Computed values

α-quartz silicon dioxide (space group P3_221, no. 154), H_i–N_O complex, charge +1, spin 1/2, about C1 symmetry, nucleus: O with 2 Si at 1.58 to 1.62 Å, 2.77 Å from the atom with the most spin by PBEsol on HSE06 geometries → isotropic hyperfine interaction with the oxygen-17 nucleus 0.45 MHz, anisotropic part b of the ¹⁷O hyperfine interaction (A∥ = a_iso + 2b) -6.32 MHz, quadrupolar coupling constant χ of oxygen-17 -5.12 MHz, Voronoi atomic spin population ρ 0.036 electrons